Task: estimate the PBEsol ΔSCF on r²SCAN+rVV10 geometries result for a C atom (in C8H10O2Ru; bonded to 3 C and Ru; one of 2 alike) of the adsorbed product of the step Ru(dmbd)(CO)3 → Ru(dmbd)(CO)2* + CO* (dmbd = 2,3-dimethylbutadiene) on Pt(111) slab with a p(2×2) array of O adatoms in threefold fcc positions (¼ monolayer) (adsorbate coverage of 0.94 per nm²) (remark: not checked against measurements; the program warned about the relaxation's electronic state; the product may have lower forms).
Answer: core-level C 1s binding-energy shift (relative to C bonded to 3 C and Ru in gaseous Ru(dmbd)(CO)3, after adding the adsorbate-free surface's work function) -0.48 eV

Task: estimate the PBEsol ΔSCF on r²SCAN+rVV10 geometries result for a C atom (bonded to 3 H and N; one of 6 alike) of intact adsorbed ZrCp(NMe2)3 on surface-hydroxylated m-HfO$_{2}$($\bar{1}$11) (2.3 OH_t and 2.3 OH_br per nm²) (adsorbate coverage of 0.76 per nm²) (remark: not checked against measurements).
Answer: ΔBE(C 1s) relative to C bound to 3 H and N in CpZr(NMe2)3 vapor 0.02 eV

Task: estimate the PBEsol ΔSCF on r²SCAN+rVV10 geometries result for a C atom (bonded to 3 H and N; one of 8 alike) of intact adsorbed Hf(NMe2)4 on Mo(110) (clean surface) (adsorbate coverage of 0.89 per nm²) (remark: not checked against measurements; the hole is probably overscreened in this small cell; a charge-transfer final state, so the main line may lie higher).
Answer: core-level C 1s binding-energy shift (relative to C bonded to 3 H and N in gaseous Hf(NMe2)4, a mean over 8 such atoms, after adding the adsorbate-free surface's work function) 0.28 eV

Task: estimate the r²SCAN ΔSCF on r²SCAN+rVV10 geometries result for a C atom (in C5H7NiO2; bonded to H and 2 C) of the adsorbed product of the step Si-H* + Ni(acac)2 → Si-Ni(acac)* + Hacac on hydrogen-passivated Si(100)-2×1 surface with a single H on every dimer atom (adsorbate coverage of 0.85 per nm²) (remark: not checked against measurements; the product may have lower forms).
Answer: core-level C 1s binding-energy shift (relative to C bonded to H and 2 C in gaseous Ni(acac)2) -0.99 eV, initial-state part of the C 1s shift (relative to C bonded to H and 2 C in gaseous Ni(acac)2) 0.33 eV and final-state (screening) part of the C 1s shift (relative to C bonded to H and 2 C in gaseous Ni(acac)2) -1.32 eV